crystal	case	functional	remark	result
α-cristobalite SiO2(101) with 4.9 single silanols per nm²	etch step (*O)HfF3 + H2O(g) → *OH + HfF3(OH)(g) (H2O breaking the last Hf-O back bond; once the site has reacted with 2 HF; Hf in place of the reacting Si atom; the site also has a dative bond to *OH), 1.63 nm² cell	RPBE//r²SCAN+rVV10	not checked against measurements; the reference surface relaxed to a lower form	adsorption energy E<sub>ads</sub> before reaction (negative = exothermic) -0.23 eV; overall reaction energy (isolated reactants to isolated products) 0.35 eV; reaction energy from separated reactants to separated products at the most favorable site found 0.31 eV
Si-I	Ga-Pt pair (GaSi–PtSi), charge 0, spin 1/2, about Cs symmetry, nucleus: Ga with 3 Si at 2.39 to 2.41 Å and 1 Pt at 2.50 Å, part of the defect, 2.5 Å from the atom with the most spin	PBEsol on HSE06 geometries	the isotropic part lacks core polarization	isotropic hyperfine parameter a(⁶⁹Ga) -23.3 MHz; anisotropic part (A∥ − a<sub>iso</sub>)/2 of the ⁶⁹Ga hyperfine interaction 3.87 MHz